Computed values

Compound	System	Functional	Shortest bond from adsorbate Zr to surface O [Å]	Shortest hydrogen bond (O-H···Br, from the surface's H to the acceptor) [Å]	Largest change in Br-Zr bond length on adsorption [Å]
ZrBr4-adsorbed α-cristobalite SiO2 (101) surface, 4.9 single silanol groups/nm²	non-dissociative adsorption, θ = 0.61 nm⁻²	r²SCAN+rVV10	2.33	2.53	0.111